Within PBEsol, a (10-10)-oriented surface of Cd2Yb (space group P6_3/mmc) (t_film = 10.2 Å) (remark: doubtful) is found to have a DOS within ~0.2 eV of EF of 1.860 states/eV per atom.
Within HSE06, a (100)-oriented surface of Au2BiCu2Sn (space group I4mm) (t_film = 4.2 Å) (remark: doubtful) is found to have a DOS within ~0.2 eV of EF of 0.179 states/eV per atom.
Lead incorporated on the aluminum sublattice (PbAl) in AlNi4 (space group C2/m) (1 of 6 replaced) was studied in r2SCAN-L, where its DOS within ~0.4 eV of EF equals 1.325 states/eV per atom.
Sn substituting for Te in hexagonal GaTe (space group P63/mmc) (1 in 16) was studied in PBEsol+D3 (remark: doubtful: it includes the strain energy of another functional's geometry), where its substitutional energy equals 1.7 eV.
Within EAM (force field), Mo8W (space group I4/mmm) is found to have a single-crystal elastic constant C44 of 117.6 GPa, a Hill-averaged Poisson ratio of 0.300, a polycrystalline longitudinal sound velocity of 6.296 km s⁻¹, a transverse acoustic velocity vT in polycrystalline form of 3.367 km s⁻¹ and a Debye temperature from elastic wave velocities of 447.3 K.
The (11-20) surface of WC-type ZrSe (space group P-6m2) (21.2 Å film) was studied in LDA, where its work function Φ equals 3.8 eV.
NbZn6Zr (space group P4/mmm) was studied in PBEsol, where its DOS within ~0.4 eV of EF equals 0.527 states/eV per atom.
Within r2SCAN, ZrTiN (space group Pmn21) is found to have a unit-cell parameter a of 3.172 Å, a b lattice parameter of 5.198 Å and a lattice constant c of 5.184 Å.
Within PBEsol, selenium incorporated on the sulfur sublattice (SeS) in Cu3LaS3 (space group R-3) (1 of 12 replaced) is found to have a substitutional energy of 0.4 eV.
Indium incorporated on the magnesium sublattice (InMg) in double perovskite Ba2MgO6U (1 of 4 replaced) was studied in PBEsol, where its cell spin magnetic moment equals 1 μ_B and its maximum atom-resolved spin moment equals 0.278 μ_B.
Hg4Se3S (space group Pm) was studied in rev-vdW-DF2, where its directionally averaged hole effective mass (harmonic mean) equals 0.614 m₀ and its max. Γ phonon freq. (computed cell) equals 291.3 cm-1.
Neutral antimony on the aluminum site (SbAl) in Al3Sb3Ti10 (space group P-62m) (supercell size: 32 atoms) was studied in v2-sregTM, where its DOS within ~0.4 eV of EF equals 0.858 states/eV per atom.
Within PBEsol, N substituting for S in Zr2AgS4 (space group Fd-3m) (1 in 32) is found to have a substitutional energy of 0.4 eV.
Zinc incorporated on the cobalt sublattice (ZnCo) in Co4NbSc (space group F-43m) (1 of 16 replaced) was studied in optB86b-vdW, where its DOS within ~0.4 eV of EF equals 1.286 states/eV per atom.
CoCu3Pt (space group Cm) was studied in PBEsol+DMFT, where its maximum PM-phase persistent d-shell moment equals 1.298 μ_B, its largest equal-time local magnetic moment of any d shell equals 1.788 μ_B and its m*/m_band equals 3.521.
Within PBEsol, Fe substituting for Ge in A15 Mo3Ge (space group Pm-3n) (1 in 8) (remark: doubtful) is found to have a cell spin magnetic moment of 2.622 μ_B.
A neutral Al-on-Ge antisite in Y3CuAl3Ge2 (space group P31m) (27-atom cell, from the pure elements) was studied in vdW-DF3-opt2 (remark: doubtful: it includes the strain energy of another functional's geometry), where its formation energy E_f equals 0.9 eV.
A free-standing 2D crystal of HfS4Sn (space group C2/c) (1-layer) was studied in WC, where its ionization energy equals 6.7 eV.
Within r2SCAN, a neutral oxygen self-interstitial (O_i) in F2KO2P (space group Pnma) (supercell size: 24 atoms) is found to have a calculated widest DOS gap near the Fermi level EF of 4.258 eV and a calculated HOMO-LUMO energy gap ΔEHL of 4.258 eV.
Sulfur incorporated on the arsenic sublattice (SAs) (site 2 of 3) in Al3As3In4P4 (space group Cm) (1 of 9 replaced) was studied in HSE06 (remark: doubtful: it includes the strain energy of another functional's geometry), where its substitutional energy equals 0.4 eV.
Within HSE06, a neutral missing silver atom (VAg) in AgHfPd2 (space group P4/mmm) (supercell size: 32 atoms) is found to have a DOS within ~0.4 eV of EF of 0.283 states/eV per atom.
Within MACE-MPA-0 (machine-learned potential), MoTa (space group C2/m) is found to have a volume per atom of 17 A^3/atom.
Within r2SCAN, a (010)-oriented surface of Ag2HgS3SeSi (space group Cm) (t_film = 11.8 Å) is found to have an E_vac − E_CBM of 4.9 eV.
Platinum incorporated on the nickel sublattice (PtNi) in B4NiZr (space group Cmmm) (1 of 4 replaced) was studied in HSE06, where its DOS within ~0.4 eV of EF equals 0.215 states/eV per atom.
A (311)-oriented surface of antifluorite Mg2Si (t_film = 5.7 Å) was studied in r2SCAN, where its work function Φ equals 4.4 eV.
As2La8S3Sb3 (space group C2/m) was studied in r2SCAN+D3(BJ)-ATM, where its enthalpy of formation equals -1.9 eV/atom.
Within SG4, Ag2CuS4Sn (space group I-4) is found to have a DOS within ~0.4 eV of EF of 0.565 states/eV per atom.
Rb4IrO4 (space group C2/m) was studied in r2SCAN, where its maximum atom-resolved spin moment equals 1.361 μ_B.
A (101)-oriented surface of BW2 (space group I4/mcm) (t_film = 3.6 Å) was studied in r2SCAN, where its DOS within ~0.2 eV of EF equals 0.680 states/eV per atom.
A neutral missing sulfur atom (VS) (site 5 of 6) in S6Se4Sn5 (space group P3m1) (45-site supercell, all Δμ = 0 relative to the elemental phases) was studied in PBEsol+D3 (remark: doubtful: it includes the strain energy of another functional's geometry), where its formation energy E_f equals 1.8 eV.
Bismuth incorporated on the scandium sublattice (BiSc) in BaO3Sc (space group Pm-3m) (1 of 8 replaced) was studied in HSE06, where its DOS within ~0.4 eV of EF equals 0.640 states/eV per atom.
Within vdW-DF-cx, Au2In (space group Cmc2_1) (remark: doubtful: it includes the strain energy of another functional's geometry) is found to have an enthalpy of formation of -0.1 eV/atom.